Q: What does HISS give for an O vacancy near the interface of SiO2 on the polar faces of Al0.25Ga0.75N (2.7 Å into the amorphous SiO2 from interface 2, the N face, (000-1), of Al0.25Ga0.75N against SiO2, at a site bonded to 2 Si) (remark: one site in one model; a metastable level in HSE06; not converged with the cell's size; the same calculation in HSE06 missed its lab check)?
A: The +1/0 CTL relative to the Al<sub>0.25</sub>Ga<sub>0.75</sub>N VBM is 3.09 eV.

Task: estimate the HISS result for a •N≡Ga2Al dangling bond with an added F, near the interface of Si<sub>3</sub>N<sub>4</sub> on polar-face Al<sub>0.25</sub>Ga<sub>0.75</sub>N (in the Al<sub>0.25</sub>Ga<sub>0.75</sub>N, 1.1 Å away from interface 2 with Si<sub>3</sub>N<sub>4</sub>, nitrogen face (000-1)) (remark: one site in one model; a metastable level in HSE06; a lower structure may be missing; the carrier is trapped on other atoms nearby; the same calculation in HSE06 missed its lab check).
Answer: +1/0 CTL relative to the Al<sub>0.25</sub>Ga<sub>0.75</sub>N VBM 1.67 eV